Simulation summary

Task: estimate the SG4 result for the (010) surface of Pd5Au2Zn2 (C2/m) (4.0 Å film).
Answer: work function 4.96 eV

Q: What does DFT-r2SCAN give for the (110) surface of Ba3MgAg2 (P4/mmm) (8.6 Å film)?
A: The work function is 2.42 eV.

Q: What does DFT-PBEsol give for the (110) Ni₄Cu surface (I4/m) (t_film = 3.9 Å)?
A: The work function is 4.62 eV.

Q: What does optB88-vdW give for the (110) SrRhZn surface (Pnma) (t_film = 7.7 Å)?
A: The work function is 3.15 eV.

Q: What does vdW-DF2 give for the (100) ScZrIn surface (I4mm) (t_film = 6.6 Å)?
A: The work function is 3.76 eV.

Q: What does DFT-r2SCAN give for a (001) film of Ti2As (about 14 Å thick, with V for the outermost Ti)?
A: The work function is 3.52 eV.

Task: estimate the DFT (LDA) result for the (100) surface of Pd2PtSn2 (Cmc21) (8.6 Å film).
Answer: work function 4.77 eV

Q: What does DFT-r2SCAN give for the (110) Sc₂ZrPd surface (P4/mmm) (t_film = 7.0 Å)?
A: The work function is 3.43 eV.

Q: What does DFT-PBEsol give for the (101) surface of CoSn2 (I4/mcm) (4.1 Å film)?
A: The work function is 4.47 eV.

Q: What does DFT-r2SCAN give for the (110) TaV₂Mn₃ surface (P4/mmm) (t_film = 8.2 Å) (remark: doubtful)?
A: The work function is 4.69 eV.

Q: What does DFT (LDA) give for a (10-10) slab of Sc₃Pt₂ (ca. 12 Å thick, outermost platinum exchanged for palladium)?
A: The work function is 3.94 eV.

Q: What does SCAN+rVV10 give for the (100) SrMg₂PtSi surface (I4mm) (t_film = 6.6 Å)?
A: The work function is 3.58 eV.

Task: estimate the DFT-HSE06 result for a (110) slab of Co₂AlSi (~8 Å thick, indexed on the ordered crystal's axes) (remark: doubtful: the cells may be in different spin or electronic states, so their differences needn't come from the stated change).
Answer: work function 5.11 eV

Task: estimate the DFT-HSE06 result for the (001) Mg₂IrZn₂ surface (C2/c) (t_film = 9.9 Å).
Answer: work function 3.91 eV

Task: estimate the DFT-r2SCAN result for the (100) LaIr₂SnSb surface (P4/nmm) (t_film = 6.6 Å).
Answer: work function 3.96 eV

Q: What does DFT-PBEsol give for the (110) Ta₃Mn surface (P4/mmm) (t_film = 6.6 Å)?
A: The work function is 4.67 eV.